1. rhombohedral perovskite LaAlO3, point defect Ru_Al: DD-RSH-CAM full width at half maximum of the emission band at 300 K for electron capture at charge +1 0.72 eV
2. ordered Mg0.5Zn0.5O in Pmc2_1, point defect Ce_Zn, ordered phase of the alloy: DD-RSH-CAM (remark: not checked against measurements) spectral width of the emission at T = 300 K (h⁺ capture, initial q = +1) 0.78 eV